Task: estimate the r2SCAN result for CoNi₃Si₈ [No. 47] (-0.75% biaxial strain in the (001) plane).
Answer: mean atomic volume 12.6 Å³/atom

Q: What does PBEsol give for LuScTe₂ [No. 166]?
A: The mean atomic volume is 25.5 Å³/atom.

Task: estimate the PBE result for rocksalt sodium chloride [No. 225].
Answer: lattice parameter along the a axis 5.685 Å, crystal density 2.113 g cm⁻³, mean distance to the closest neighbouring atom 2.842 Å and shortest Na–X distance (X any atom) 2.842 Å
Experimentally, it has a = 5.64 Å and a density of 2.17 g/cm³ (halite, from specific gravity).

Task: estimate the WC result for hcp Sn [P63/mmc] (at 3 GPa) (remark: doubtful).
Answer: mean carrier speed at the Fermi energy 13.21 10⁵ m/s